Calculated properties

1. Pd5Si2 (C2/c, monoclinic), (111) surface: r²SCAN adsorption energy of CO by r2SCAN -1.363 eV